Simulation summary

compound & space group & system & theory & remark & highest stable charge state [e] \\
\hline
HfZrO$_{4}$ & No. 2 & interstitial Mn, atomically ordered alloy & DD-RSH-CAM & a lower state may be missing; a charge may not be stable; this method missed its lab check & 4 \\